Calculated properties

Zn4SSe3 (Pmn2_1, No. 31) was studied in DFT (LDA), where its E_f equals -0.62 eV/atom. Mg3La2O6 (R3m, No. 160) was studied in SevenNet-l3i5 (machine-learned potential), where its E_f equals -2.79 eV/atom. Within DFT-PBEsol, Fe2Pd7 (Fmmm) (spins ferromagnetic) is found to have an E_f of -0.08 eV/atom. Within DFT-r2SCAN, CaMnF6 (P312, No. 149) is found to have an E_f of -3.28 eV/atom.